Calculated properties

- Sr3Zn3Ga (P-1), Al atom occupying a Zn lattice site (next to 2 Zn), 1 in 12: r2SCAN meta-GGA a 4.671 angstrom, b lattice parameter 6.107 angstrom, c-axis length 15.05 angstrom, average of the 2 shortest interatomic distances from the doping site 2.633 angstrom, ΔV_atom/V_atom 0.550 %
- CaFeNiAs2, slab model of the (100) surface, about 8 Å thick, with Sb for the outermost As: DFT (PBEsol) net magnetic moment μ 0.37 μB per atom
- Ga2Al3N5 (C2/m), (001) surface, 9.2 Å film: r2SCAN meta-GGA E_vac − E_VBM 5.02 eV
- BaMg2Au2 (I4/mmm), neutral Mg vacancy, 25-atom cell: r2SCAN meta-GGA mean outward displacement of first-shell atoms from the defect site 0.020 angstrom, maximum displacement of a host atom from its unrelaxed position 0.156 angstrom